First-principles data

ionizing collision of an electron with a free AlH2(NH2) molecule producing AlH(NH2) + H⁺ + 2e / CCSD(T)//ωB97X-D3(BJ) (remark: not checked against measurements) / thermochemical threshold energy at 0 K: 17.26 eV
gaseous NbF2⁺, triplet, cation of: niobium difluoride / ωB97X-D3(BJ) / harmonic wavenumber (mode 1 of 3 in ascending order): 126 cm-1 / harmonic wavenumber (mode 2 of 3 in ascending order): 759 cm-1 / harmonic wavenumber (mode 3 of 3 in ascending order): 770 cm-1
Hf(OMe)4 adsorbed on hydroxylated anatase TiO2(001), with 4.7 terminal OH per nm², 0.78 intact molecules per nm² / r²SCAN+rVV10 (remark: the real surface's reconstruction is left out) / net Bader charge on the adsorbate: 0.22 e / vacuum level shift on adsorption: -1.03 eV
Cu at the (10-13)[1-210] symmetric tilt grain boundary in hcp Ru, substituting for Ru, 2.25 solute atoms per nm² / r²SCAN + Landauer transport (remark: this method missed its lab check on pure metals' clean boundaries; may not be converged) / specific resistance added to the clean boundary's: 0.097 fΩ m² / specific resistance: 0.416 fΩ m² / mean electron reflection probability: 42.2 % / Landauer conductance per area: 1.016 ×10¹⁵ S/m²
neutral Al atom interacting with a neutral K atom in vacuum, lowest-lying state found, central collision (b = 0), energy in the centre-of-mass frame / scalar-relativistic LDA (remark: not checked against measurements) / distance of closest approach (at 1000 eV): 0.4225 Å / distance of closest approach (at 3000 eV): 0.2589 Å
fluorinated (-111) facet of m-HfO2 (θ_F = 18.3 nm⁻²), surface Hf atom (bonded to 3 O and 5 F; 2.1 Å below the adsorbate-free surface's top heavy atom) beside intact adsorbed HfCl4, coverage 0.76 × 10¹⁴ cm⁻² / HSE06 ΔSCF on r²SCAN+rVV10 geometries (remark: its lab check passed, but had no case like this; the surface is metastable, as it has a lower form; partly dissociated, with a bond stretched by over 18%; its calibration, in a metal, may not carry over; a bond of the surface opens; less sure for a transition metal in a compound) / core-level Hf 4f7/2 binding energy (from the vacuum level of the adsorbate-free surface, calibrated to one measured line): 25.08 eV
neutral Ba atom interacting with a neutral W atom in vacuum, lowest-energy state found, with respect to the isolated atoms / scalar-relativistic PBE0 (remark: not checked against measurements) / interaction energy (0.4 Å apart): 8683.9 eV / interaction energy (0.45 Å apart): 6008.3 eV / interaction energy (0.5 Å apart): 4306.6 eV / interaction energy (0.6 Å apart): 2370.1 eV / interaction energy (0.7 Å apart): 1361.0 eV / interaction energy (0.8 Å apart): 808.0 eV
neutral Na atom interacting with a neutral Ca atom in vacuum, lowest-energy state found, with respect to the isolated atoms / scalar-relativistic LDA (remark: not checked against measurements) / interaction energy (2.6 Å apart): 0.350 eV / interaction energy (2.8 Å apart): -0.009 eV / interaction energy (3 Å apart): -0.228 eV / interaction energy (3.25 Å apart): -0.364 eV
reaction CH3C(O)OOH + SiHF(SiH3)2 → CH3COOH + SiHF(SiH3)(OSiH3) in aqueous solution, non-ionized species at 1 mol·L⁻¹ in pure water, solvent not modeled explicitly / LC-ωPBE-D3(BJ)/SMD//B3LYP-D4 (remark: checked against only a few measurements) / Gibbs energy of reaction at 25 °C: -520.7 kJ/mol
TiC (titanium monocarbide) (Fm-3m), randomly placed Ti vacancies, 12.0 defects per 100 lattice sites, i.e. 24% of the Ti sublattice / PBEsol (remark: many defects may have changed form on relaxing; some light atoms bonded to each other; not fully relaxed) / typical distance from Ti to the nearest Ti: 2.93 Å / typical distance from Ti to the nearest C: 2.06 Å / typical distance from C to the nearest C: 2.85 Å
F(ads) on Ir(111) / detailed balance with unit sticking on RPBE//rev-vdW-DF2 (remark: the same calculation in rev-vdW-DF2 missed its lab check on binding energies) / log10 of the desorption rate constant in s⁻¹ (200 °C): -19.1 / log10 of the desorption rate constant in s⁻¹ (300 °C): -13.3 / log10 of the desorption rate constant in s⁻¹ (400 °C): -9.2
the gas-phase dissociation HfPhCl3⁻ → HfPhCl2⁻ + Cl / ωB97M-V//ωB97X-D3(BJ) (remark: not checked against measurements) / dissociation energy at 0 K: 5.29 eV
elementary step CH3Cl* + * → CH3* + Cl* on CoSi2(111) with Si termination / rev-vdW-DF2 (remark: not checked against measurements) / reaction energy (each species adsorbed separately): -1.39 eV
exchange reaction MoO2I2(g) + SiH(CH3)3(g) → MoH(O)2I(g) + SiI(CH3)3(g) / ωB97X-D3(BJ) / Mo-H distance (new bond in the first product): 1.70 Å / Mo-H Mayer bond order (new bond in the first product): 0.93 / Hirshfeld charge on the Mo in the first product: 0.79 e / Si-I distance (new bond in the second product): 2.45 Å / Si-I Mayer bond order (new bond in the second product): 1.06 / Hirshfeld charge on the Si in the second product: 0.35 e
scandium-doped HfO2 in the polar Pca2_1 phase, Sc on 6.25% of cation sites with compensating V_O on 1.56% of O sites, fully relaxed, one Hf30Sc2O63 SQS, uniform shift-across (SA) switching path through Pbcm, O passing through the cation planes / PBEsol (remark: not checked against measurements) / switching barrier: 166.0 meV per formula unit / energy of the reversed state relative to the start, with the dopants left in place: 1.8 meV per formula unit / spontaneous polarization (half the charge switched along c): 67.2 μC/cm²
COS adsorbed on bare RuAl(110), coverage 1.00 per nm², intact / r²SCAN+rVV10 (remark: at best metastable, as a reacted form is lower in r2SCAN+rVV10) / net Bader charge on the adsorbate: -1.43 e / work function change on adsorption: 0.24 eV